DFT results

At the r2SCAN level, SrAg2Au3 [P6/mmm] shows a plasma energy ħω_p of 5.92 eV, a √⟨v_F²⟩ of 9.35 ×10⁵ m/s, a ρλ of 13.8 ×10⁻¹⁶ Ω m², a plasma frequency along the direction where it is lowest of 5.33 eV, a highest plasma frequency ω_p in any direction of 6.95 eV and a resistivity × MFP along the best axis of 10.7 ×10⁻¹⁶ Ω m².